Computed values

* orthorhombic ordered Cd0.5Hg0.5Te (Pmn2_1, No. 31): DFT-PBE (remark: doubtful) shear modulus (Hill average) 11.55 GPa, Young's modulus (Hill average) 31.15 GPa, Poisson's ratio (Hill average) 0.348, longitudinal speed of sound in a polycrystal 2.775 km/s, transverse speed of sound in a polycrystal 1.338 km/s, elastic Debye temperature 134.9 K
* hexagonal AuC6 (P6/mmm, No. 191), under 12 GPa pressure: r2SCAN+SOC density of states within about 0.2 eV of the Fermi level 0.132 states/eV per atom
* tetragonal NaEuZn2 (P4/mmm, No. 123), under 2 GPa pressure: DFT-PBE lattice constant a 3.596 Å, lattice constant c 7.159 Å, density 5.484 g/cm³, mean distance to the nearest neighbour 3.093 Å, shortest distance from Zn to its first shell of neighbours 3.075 Å, longest distance from Zn to its first shell of neighbours 3.144 Å
* HfSSe (P3m1), +6.75% shear strain between [1-100] and [0001]: PBE+D3(BJ) (remark: without LO-TO splitting) highest zone-center phonon frequency 306 cm⁻¹
* In2Ga2AlN5 (Imm2), +2% biaxial strain in the (001) plane: DFT-PBEsol longest distance from Al to its first shell of neighbours 1.929 Å, strain normal to the (001) plane -2.428 %
* zinc-blende BeSe (F-43m), -1% uniaxial strain along [110]: PET-OMAD-S (machine-learned potential) volume 16.8 Å³ per atom
* YSc5N6 (Pmmm), +1.6% biaxial strain in the (001) plane, other dimensions held: DFT-r2SCAN energy relative to the unstrained cell 8.775 meV/atom, mean in-plane stress, positive in tension 7.533 GPa
* trigonal Lu2Bi2AsCl (P3m1, No. 156), under 3 GPa pressure: r2SCAN+D3(BJ) change in volume -6.960 %